First-principles data

(100) MnCu4Sn surface (space group F-43m, No. 216) / r2SCAN / E_surf: 1.39 J/m²
(01-15) L11 PtCu surface (space group R-3m, No. 166) / r2SCAN / E_surf: 1.96 J/m²
(221) ReTc3 surface (space group Pm-3n, No. 223) / PBEsol / E_surf: 3.20 J/m²
(10-11) Hf3O surface (space group R-3c, No. 167) / r2SCAN / E_surf: 2.24 J/m²
(221) ScIr3B surface (space group Pm-3m, No. 221) / r2SCAN / E_surf: 2.30 J/m²
chromium monoarsenide (CrAs) (space group P63/mmc, No. 194), (20-23) surface / r2SCAN / E_surf: 1.34 J/m²
(10-11) Re2FeB surface (space group P63/mmc, No. 194) / r2SCAN / E_surf: 2.18 J/m²
(20-1) ZrTi3CrMn3Fe4 surface (space group Cm, No. 8) / r2SCAN / E_surf: 2.38 J/m²
(0001) Ti2Nb7WTe4Se12 surface (space group P-6m2, No. 187) / r2SCAN / E_surf: 0.56 J/m²
(110) NaBaAlTeO6 surface (space group F-43m, No. 216) / r2SCAN (remark: may be polar) / E_surf: 1.98 J/m²
lithium borocarbide (LiBC) (space group F-43m, No. 216), (110) surface / r2SCAN / E_surf: 0.60 J/m²
Zr3N (space group P6322), (11-21) surface / r2SCAN / E_surf: 1.91 J/m²
ZnZrN2 (space group P63mc), (21-30) surface / r2SCAN / E_surf: 1.50 J/m²
(112) MnPd4Ag surface (space group P4/mmm, No. 123) / PBEsol / E_surf: 1.69 J/m²
(112) SrNi5P3 surface (space group Cmcm, No. 63), spin-unpolarized / r2SCAN / E_surf: 1.41 J/m²
(10-17) TlNdTe2 surface (space group R-3m, No. 166) / r2SCAN+rVV10 / E_surf: 0.42 J/m²